DFT results

At the r²SCAN+rVV10 level, As1 B1 Ta2 in P6_3/mmc, no. 194 shows a magnetic moment of 0.0 μB per atom.

According to DFT-r2SCAN, ZnV2O6 in P-1 has a magnetic moment of 0.0 μB per atom.